As2SeTe2, Te_Se[0] center in a sheet, 60-atom supercell, referenced to the pure elements by LAK (remark: doubtful: it includes the strain energy of another functional's geometry) → formation enthalpy 0.43 eV
BaCuAsS4 (space group I-4), neutral As-on-Cu antisite, 28-atom cell, from the pure elements by LDA (remark: doubtful: it includes the strain energy of another functional's geometry) → formation enthalpy 1.13 eV
palladium copper oxide Pd3CuO6 (space group R3), V_Cu[0] center, 40-atom supercell, referenced to the pure elements by LDA (remark: doubtful: it includes the strain energy of another functional's geometry) → formation enthalpy 1.87 eV
intermetallic TaW7 (space group P-4m2), V_W[0] center (site 1 of 3), 32-site supercell, μ_W at the W-rich limit by HSE (remark: doubtful: it includes the strain energy of another functional's geometry) → formation enthalpy 4.77 eV